{"compound": "C₁₀H₁₂Cl₂AgN₄O₂", "space_group": "P1̄", "system": "under 6 GPa", "method": "r²SCAN+D3(BJ)", "remark": "doubtful: the average over energy may be far from the value at the Fermi level itself, and can even change the other way", "density of states within about 0.4 eV of the Fermi level [states/eV per atom]": 0.086}
{"compound": "Tl2NbBr4I2", "space_group": "I4/mmm", "method": "LDA", "density of states within about 0.2 eV of the Fermi level [states/eV per atom]": 0.950}